First-principles data

Calculations on Hf4AuC3 in P63/mmc with r2SCAN yield a mean Bader basin volume (Hf) of 12.0 Å³, a mean Bader basin volume (Au) of 25.7 Å³ and a mean Bader basin volume (C) of 14.0 Å³.